[HSE06] monoclinic hafnia, Va_O–Ti_Hf center, charge -1, spin 1/2, on the O site with 3 Hf at a mean 2.08 Å, about C1 symmetry, nucleus: Hf with 7 O at 2.05 to 2.24 Å, 3.55 Å from the atom with the most spin (remark: hardly checked against measurements for such a metal; the isotropic part lacks core polarization): ¹⁷⁷Hf principal hyperfine coupling constant (smallest in magnitude) = 6.51 MHz, intermediate-magnitude principal value of the ¹⁷⁷Hf hyperfine tensor = 7.10 MHz, hafnium-177 hyperfine interaction tensor eigenvalue farthest from zero = 7.51 MHz
[r²SCAN] bixbyite yttria, Va_Y–N_O center, most favourable atomic arrangement for each defect charge (remark: not checked against measurements): defect relaxation volume in charge state +1 at EF = E_VBM = -0.3 Å³, defect relaxation volume in charge state +1 at EF = E_CBM = 4.1 Å³